First-principles data

In5NAs4 (Imm2), Fe substituting for In (next to 2 N), 1 in 15; r2SCAN+rVV10 (remark: doubtful: it includes the strain energy of another functional's geometry); substitution energy 1.43 eV
K2CaBr4 (C2/m); LDA (remark: without LO-TO splitting); highest zone-center phonon frequency 221 cm-1
(0001) NiSnSb surface (R-3m), 7.0 Å thick film; HSE06; density of states within about 0.2 eV of the Fermi level 0.455 states/eV per atom
SrHgO2 (R-3m), neutral Hg vacancy, 28-atom cell; HSE06; computed gap between filled and empty levels 2.483 eV; net spin moment of the cell 2 μB; largest spin moment on one atom 0.733 μB
V4W5 (I4/mmm), Ti(V), x_Ti = 25%; r²SCAN; lattice constant a 9.308 Å; lattice constant c 3.113 Å; mean distance from the doped site to its 8 nearest neighbours 2.729 Å; change in volume per atom 2.330 %
ordered In0.2Ga0.8P0.2Sb0.8 (R3m); PBEsol; elastic Debye temperature 248.5 K
LaCoBC (P4/nmm), (001) surface, 7.7 Å film; HSE06 (remark: doubtful: the cells may be in different spin or electronic states, so their differences needn't come from the stated change); net magnetic moment 0.25 μB/atom
Nb2Ir2GaBi (I-42d); r2SCAN+rVV10 (remark: doubtful); hole mass (harmonic mean over directions) 0.525 m_e
SrPb3O4 (Pm-3m); PBEsol; shear modulus (Hill average) 43.69 GPa; Young's modulus (Hill average) 114.3 GPa; highest zone-centre vibration of the computed cell 228.7 cm⁻¹; Poisson's ratio (Hill average) 0.307; longitudinal speed of sound in a polycrystal 4.106 km/s; transverse speed of sound in a polycrystal 2.165 km/s
(1 1 0) Nb2W2Mo surface (Fmm2), 5.2 Å thick film; HSE06; computed band gap 0.00 eV
MgTe (Imm2), (110) biaxial strain, ε∥ = +0.5%; PBEsol; lattice constant a 4.532 Å; lattice constant b 4.577 Å; lattice constant c 6.473 Å
(1 1 0) CuSbS2 surface (C2/c), 14.7 Å thick film; PBEsol; electron affinity 4.47 eV; vs experiment: CuSbS2 (phase not stated): electron affinity 3.43 eV (measured ionisation energy minus 300 K indirect gap, XPS and optical absorption)
Ba2Pd4ZnIn3 (C222), neutral V(Pd) (site 2 of 3), 30-atom host supercell; BEEF-vdW; density of states within about 0.4 eV of the Fermi level 0.538 states/eV per atom
YInO3 (P63cm), Ca substituting for Y (site 2 of 2), 1 in 6; r²SCAN; net spin moment of the cell 1.001 μB; largest spin moment on one atom 0.096 μB
(1 0 0) Pt2Cu surface (Cmcm), 7.5 Å thick film; r²SCAN; surface energy 1.99 J/m2
Sn5Ge3Si4 (Pm), Bi(Sn) (site 5 of 5), 1/10 substitution; HSE06; substitution energy 0.84 eV